DFT results

According to r2SCAN meta-GGA, Cu1 Ni3 [R-3m] has a net spin moment of 0.49 μB/atom. According to PET-OMAD-S (machine-learned potential), Zr incorporated on the Hf sublattice (Zr_Hf) in Hf1 N2 Ta1 [P-3m1] (1 in 9) has an energy of substitution of -0.09 eV.